According to r²SCAN, KBa3N3Te3 [P2/m] has a magnetic moment of 0.0 μB/atom.
According to r2SCAN+rVV10, TiBaLi2S4 [I-42m] has a volume of 23 Å³/atom.